formula; symmetry; system; method; result
tetragonal FeCo2PtN; P4/mmm; (001) plane strained biaxially by +1%; r²SCAN-L; "DOS within ~0.2 eV of EF 0.645 states/eV per atom; spin polarisation near the Fermi level -63.66 %; max. atomic spin moment ms 2.721 Bohr magnetons"
hexagonal CoN; P-6m2; -; DFT-LDA; "DOS within ~0.2 eV of EF 1.185 states/eV per atom; Fermi velocity averaged over the Fermi surface 2.223 10⁵ m/s"
rutile WO2; -; at a pressure of 3 GPa; SCAN; DOS within ~0.2 eV of EF 0.275 states/eV per atom
orthorhombic BaSr2Ag4; Immm; -; DFT-LDA; DOS within ~0.2 eV of EF 0.484 states/eV per atom
cubic PuRu3C; Pm-3m; -; DFT-LDA; "DOS within ~0.2 eV of EF 2.025 states/eV per atom; spin polarisation near the Fermi level 79.46 %; max. atomic spin moment ms 4.145 Bohr magnetons"
tetragonal FeNi2Ga; P4/mmm; at a pressure of 5 GPa; rVV10; "DOS within ~0.2 eV of EF 0.888 states/eV per atom; Fermi velocity averaged over the Fermi surface 1.983 10⁵ m/s; spin polarisation near the Fermi level -75.11 %; max. atomic spin moment ms 2.410 Bohr magnetons; E_MCA (positive: easy axis, negative: easy plane) 0.060 meV per atom; magneto-crystalline anisotropy energy (MAE) per volume (positive values favour an easy axis) 0.819 MJ/m³"
tetragonal Ca5Al4Sn; P4/mmm; -; r²SCAN+SOC; DOS within ~0.2 eV of EF 0.407 states/eV per atom
cubic BaBiO3; Pm-3m; -; mBEEF; DOS within ~0.2 eV of EF 0.156 states/eV per atom